Simulation summary

Crystal	Space group	System	Theory	Result
Ba2C3Gd2ISi6W6	P4/mmm	-	r2SCAN meta-GGA	shear modulus 39 GPa; Young's modulus 104 GPa
As3GaIr2K2Pt2	C2	(0 1 0) surface	r2SCAN meta-GGA	surface energy 0.3 J/m2